{"compound": "Zn2Cu3NiSe8", "space_group": "Imm2", "method": "PET-OMat-S (machine-learned potential)", "transverse speed of sound in a polycrystal [km/s]": 1.829, "elastic Debye temperature [K]": 226.6}
{"compound": "IrCuAl2", "space_group": "Cmme, No. 67", "system": "Sb atom occupying an Ir lattice site, 1/8 substitution", "method": "DFT (PBEsol)", "density of states within about 0.4 eV of the Fermi level [states/eV per atom]": 0.295}
{"compound": "NbS (niobium monosulfide)", "space_group": "P-3m1, No. 164", "system": "Pd atom occupying a Nb lattice site, 1/18 substitution", "method": "vdW-DF-C09", "density of states within about 0.4 eV of the Fermi level [states/eV per atom]": 0.567}
{"compound": "TiNiAl2", "space_group": "P3m1, No. 156", "method": "PET-OMat-S (machine-learned potential)", "remark": "without LO-TO splitting", "highest zone-center phonon [cm-1]": 348}
{"compound": "SrHSBr", "space_group": "P63mc, No. 186", "method": "DFT (PBEsol)", "volume [Å³/atom]": 27}
{"compound": "Nb3Mn8Si", "space_group": "P3m1, No. 156", "system": "neutral Nb vacancy (next to 12 Mn, 3 Nb and 1 Si), 36-site supercell, all Δμ = 0 relative to the elemental phases", "method": "r2SCAN+rVV10", "remark": "doubtful", "formation energy [eV]": 3.9}
{"compound": "CaPd4Bi2", "space_group": "P42/mnm, No. 136", "system": "(100) slab, d_slab = 12.0 Å", "method": "HSE06 hybrid DFT", "work function [eV]": 3.7}
{"compound": "PuPt2Si2", "space_group": "P4/nmm, No. 129", "system": "(100) slab, d_slab = 6.3 Å", "method": "DFT (PBEsol)", "remark": "not the ground state", "mean distance to the nearest neighbour [Å]": 2.534, "distance between the film's outermost nuclei [Å]": 4.429, "shortest distance between two atoms [Å]": 2.349}
{"compound": "Sc2MnRh3", "space_group": "Cmmm, No. 65", "system": "(100) slab, d_slab = 6.5 Å", "method": "DFT-LDA", "density of states within about 0.2 eV of the Fermi level [states/eV per atom]": 0.610, "spin polarisation near the Fermi level [%]": -13.04, "largest spin moment on one atom [μB]": 4.078}
{"compound": "rhombohedral indium monoselenide", "system": "2D sheet, 1-layer slab", "method": "rVV10", "hole mass (harmonic mean over directions) [m_e]": 3.682}
{"compound": "Ag4BiSb", "space_group": "F-43m, No. 216", "method": "r2SCAN meta-GGA", "lattice constant a [Å]": 7.989}
{"compound": "half-Heusler ScRhTe", "method": "HSEsol", "calculated band gap [eV]": 1.0}
{"compound": "ordered Hg0.2Zn0.8S0.8Se0.2", "space_group": "Imm2, No. 44", "system": "(100) slab, d_slab = 7.8 Å", "method": "PET-OMat-S (machine-learned potential)", "surface energy [J/m2]": 0.3}
{"compound": "Bi2Sb2S3Te3", "system": "Pb substituting for Bi in a sheet, 1 in 4", "method": "SCAN+rVV10", "remark": "doubtful", "work function [eV]": 5.4}
{"compound": "SnWO5", "space_group": "C2, No. 5", "system": "Al atom occupying a Sn lattice site, 1/4 substitution", "method": "r2SCAN meta-GGA", "net spin moment of the cell [μB]": 1, "largest spin moment on one atom [μB]": 0.707}
{"compound": "Zr3AlN", "space_group": "Cmcm, No. 63", "system": "W atom occupying a Zr lattice site (15-fold site), 1/18 substitution", "method": "PET-OMat-S (machine-learned potential)", "substitution energy [eV]": 1.6}